First-principles data

α-distrontium diphosphate was studied in DFT-r2SCAN, where its net magnetic moment μ equals 0.0 Bohr magnetons per atom.
Within DFT-r2SCAN, AuHf3N (space group No. 221) is found to have a net magnetic moment μ of 0.0 Bohr magnetons per atom.
PdBa2H4 (space group No. 139) was studied in DFT-r2SCAN, where its net magnetic moment μ equals 0.0 Bohr magnetons per atom.
In2Cd3Te6 (space group No. 8) was studied in r2SCAN+rVV10, where its net magnetic moment μ equals 0.0 Bohr magnetons per atom.
RhCdSb (space group F-43m) was studied in DFT-PBEsol, where its net magnetic moment μ equals 0.0 Bohr magnetons per atom.
PdCa3S4 (space group No. 12) was studied in r2SCAN+rVV10, where its net magnetic moment μ equals 0.0 Bohr magnetons per atom.
Ru4Nb3Sc (space group No. 123) was studied in DFT-r2SCAN, where its net magnetic moment μ equals 0.0 Bohr magnetons per atom.
Within rev-vdW-DF2, Cd2OF2 (space group No. 9) is found to have a net magnetic moment μ of 0.0 Bohr magnetons per atom.
Within DFT-PBEsol, Nb8HfC8 (space group No. 162) is found to have a net magnetic moment μ of 0.0 Bohr magnetons per atom.
Within DFT-r2SCAN, NiSrBN (space group No. 129) is found to have a net magnetic moment μ of 0.0 Bohr magnetons per atom.
Within DFT (LDA), ZnLu (space group No. 221) is found to have a net magnetic moment μ of 0.0 Bohr magnetons per atom.
WTlO2F3 (space group No. 4) was studied in DFT-r2SCAN, where its net magnetic moment μ equals 0.0 Bohr magnetons per atom.
Within r2SCAN+rVV10, Nb2Se3Cl4 (space group No. 1) is found to have a net magnetic moment μ of 0.0 Bohr magnetons per atom.
Sn2TlI5 (space group No. 140) was studied in r2SCAN+rVV10, where its net magnetic moment μ equals 0.0 Bohr magnetons per atom.
Within DFT-r2SCAN, TcCaH8 (space group No. 107) is found to have a net magnetic moment μ of 0.0 Bohr magnetons per atom.
Within HSE06+D3, Zr2Te3Cl8 (space group No. 5) is found to have a net magnetic moment μ of 0.0 Bohr magnetons per atom.
Li5Au5Zn6Al4 (space group I4) was studied in DFT-r2SCAN, where its net magnetic moment μ equals 0.0 Bohr magnetons per atom.
Within DFT-r2SCAN, Au3Cd (space group P63/mmc) is found to have a net magnetic moment μ of 0.0 Bohr magnetons per atom.
Within DFT-r2SCAN, Pd3MnN (space group No. 221) (remark: the magnetic order is undecided) is found to have a net magnetic moment μ of 0.0 Bohr magnetons per atom.
Within DFT-r2SCAN, BaPdGe (space group P213) is found to have a net magnetic moment μ of 0.0 Bohr magnetons per atom.
Within r2SCAN+rVV10, Ba2Sb2P5Br (space group P21/m) is found to have a net magnetic moment μ of 0.0 Bohr magnetons per atom.
Within DFT-r2SCAN, BaCaSi2O6 (space group P4/mmm) is found to have a net magnetic moment μ of 0.0 Bohr magnetons per atom.
Zn2Ir3La (space group No. 191) was studied in DFT-r2SCAN, where its net magnetic moment μ equals 0.0 Bohr magnetons per atom.
Within r2SCAN+rVV10, TlPo2 (space group No. 139) is found to have a net magnetic moment μ of 0.0 Bohr magnetons per atom.